Calculated properties

formula	case	functional	remark	barrier to hop into a neighbouring Ta vacancy [eV]	activation energy of the vacancy hop relative to Ta's own (barrier difference less binding) [eV]
Ag substituting for Ta in amorphous Ta$_{50}$Si$_{20}$N$_{30}$	average over sites	DFT-r2SCAN	not checked against measurements; a learned potential made the glass; some hops end in hardly any well; only 2 sites gave a value; sites were chosen for an easy hop of the host's atom	0.55	-1.91
Mo substituting for Ta in amorphous Ta$_{36}$Si$_{14}$N$_{50}$	average over sites	PBEsol on r²SCAN geometries	not checked against measurements; a learned potential made the glass; the electronic state varies in some hops; only 1 site gave a value; sites were chosen for an easy hop of the host's atom	1.14	0.97